Crystal; Space group; System; Theory; Remark; Result
Pb₃CdTe₄; C2/m; -; TASK; -; effective mass of electrons 0.18 mₑ
YPd2Ge2; I4/mmm; +0.5% uniaxial strain along [100]; r2SCAN; -; lowest zone-centre optic mode frequency (negative when imaginary) 74.01 cm^-1
ordered Cd₀.₅Zn₀.₅Te; Pmm2; under biaxial strain of -1% in the (001) plane; bond-order (force field); without LO-TO splitting; maximum zone-center phonon frequency (no LO-TO splitting) 238 cm^-1
SrPt3Cu2; P6/mmm; -; LAK; -; ΔEf -0.63 eV/atom
Ga₂PbTe₄; C2/m; -; r2SCAN; without LO-TO splitting; maximum zone-center phonon frequency (no LO-TO splitting) 245 cm^-1
ordered Mg₀.₄Cd₀.₄Hg₀.₂Te; R3m; -; HISS+SOC; -; calculated lowest direct band-gap energy E_dir 1.253 eV
NaScGeO₄; I-4; -; r2SCAN; -; ΔEf -2.47 eV/atom
BeZnSeTe; R3m; +4.5% strain applied along the [1-100] axis; DSH; -; calculated band gap 2.47 eV